Calculated properties

Q: What does r2SCAN give for HfNbAs (space group Pnma, #62)?
A: The incompressibility is 172 GPa.

Task: estimate the r2SCAN result for BaPt3Al2 (space group P6/mmm).
Answer: incompressibility 128 GPa

Q: What does r2SCAN give for NiIrAs (space group P4/nmm)?
A: The incompressibility is 227 GPa.

Q: What does r2SCAN give for V2Pd3 (space group I4/mmm, #139)?
A: The incompressibility is 157 GPa.